- KRbCdFCl3 in Imm2: DFT (PBEsol) (remark: doubtful: the cell and its end members may not have kept one structure) energy of mixing ΔE_mix (reference states: Rb2CdFCl3 and K2CdFCl3, both in space group Immm) 0.465 meV atom⁻¹